| Crystal | Symmetry | Case | Functional | Remark | Surface energy [J/m²] | observed |
|---|---|---|---|---|---|---|
| NbCuO3 | C2/m | (1 0 0) face, 5.1 Å film | GGA-PBE | - | 0.19 | - |
| CuAgClBr | P3m1 | (11-20) face, 6.0 Å film | PET-MAD-S 1.6+D3(BJ) (machine-learned potential) | - | 0.17 | - |
| Nb2AsP | Pc | (0 1 0) face, 9.6 Å film | GGA-PBE | - | 1.86 | - |
| FeCo | Cmmm | (0 1 0) face, 12.1 Å film | PET-OMat-S (machine-learned potential) | - | 2.30 | - |
| δ-hafnium nitride | - | (0 0 1) face, 6.8 Å film | GGA-PBEsol | doubtful: it includes the strain energy of another functional's geometry | 1.72 | - |
| GeNiSi | F-43m | (1 1 0) face, 3.9 Å film | DFT-LDA | doubtful: it includes the strain energy of another functional's geometry | 1.33 | - |
| B2NP | P3m1 | (11-20) surface, 5.8 Å film | GGA-PBEsol | - | -0.17 | - |
| β-LiPb | Pm-3m | (110) surface, 22.7 Å film | GGA-PBEsol | doubtful: it includes the strain energy of another functional's geometry | 0.56 | - |
| Ta2ZrC3 | P-3m1 | (10-10) face, 8.3 Å film | WC | doubtful: it includes the strain energy of another functional's geometry | 4.04 | - |
| SnS2 (tin disulfide) | Fd-3m | (0 0 1) face, 7.8 Å film | PET-OMat-S (machine-learned potential) | - | 0.29 | - |
| orthorhombic SrSnO3 | Pnma | (001) surface, 8.7 Å film | GGA-PBE | - | 1.08 | - |
| AgGaO2 (silver gallium oxide) | P3m1 | (11-20) face, 8.0 Å film | GGA-PBE | doubtful: the cells may differ in a second way, such as a distortion that only some of them made, so their differences needn't come from the stated change | -0.19 | - |
| L10 titanium aluminide | - | (1 1 0) face, 4.0 Å film | EAM (force field) | - | 1.27 | - |
| Ta | Im-3m | (111) surface, 5.7 Å film | PET-OMat-S (machine-learned potential) | - | 2.60 | Ta (bcc, Im-3m): mean surface energy 2.8 J/m² |
| Ti2SiGe | C2/m | (010) surface, 7.3 Å film | PET-MAD-S 1.6 (machine-learned potential) | - | 1.65 | - |
| Zn4MgS4Se | R3m | (11-20) face, 5.9 Å film | GGA-PBE | - | 0.39 | - |
| wurtzite BP | P63mc | (10-10) surface, 11.0 Å film | rSCAN | doubtful: it includes the strain energy of another functional's geometry | 1.61 | - |
| orthorhombic lanthanum tantalate | - | (0 1 0) face, 14.7 Å film | CHGNet 0.3.0 (machine-learned potential) | - | 0.61 | - |
| Ga2NP | R3m | (11-20) face, 3.6 Å film | SevenNet-l3i5 (machine-learned potential) | - | 0.27 | - |
| Pt2GeSi | Pmn21 | (1 0 0) face, 3.7 Å film | GGA-PBE | - | 0.85 | - |
| akimotoite (magnesium metasilicate) | R-3 | (11-20) face, 4.7 Å film | GGA-PBEsol | doubtful: it includes the strain energy of another functional's geometry | 1.38 | - |
| B1 cesium chloride | - | (0 0 1) face, 13.8 Å film | GGA-PBEsol | - | 0.10 | - |
| NbTaC2 | R-3m | (11-20) face, 4.7 Å film | GGA-PBEsol | - | 3.64 | - |
| Pt3Ag2 | C2/m | (001) surface, 13.5 Å film | EAM (force field) | - | 1.48 | - |
| L12 MnPt3 | Pm-3m | (1 1 1) face, 4.5 Å film | RPBE | doubtful: it includes the strain energy of another functional's geometry | 1.38 | - |
| RuFe | P4/mmm | (1 1 0) face, 3.6 Å film | GGA-PBEsol | doubtful | 3.34 | - |
| CrNbP | Pnma | (0 0 1) face, 3.7 Å film | CHGNet 0.3.0 (machine-learned potential) | - | 1.62 | - |
| Al4MoTi | C2/m | (0 0 1) face, 6.0 Å film | EAM (force field) | - | 1.46 | - |
| MgGaInO4 | R3m | (11-20) face, 5.0 Å film | GGA-PBE | doubtful: it includes the strain energy of another functional's geometry | 1.14 | - |
| Cu2Ni | C2/m | (1 0 0) face, 7.6 Å film | GGA-PBE | - | 1.95 | - |
| VHfO4 | Pc | (0 1 0) face, 4.9 Å film | GGA-PBE | - | 0.67 | - |
| Ta5NbN6 | P-62m | (10-10) surface, 13.5 Å film | GGA-PBEsol | - | 3.53 | - |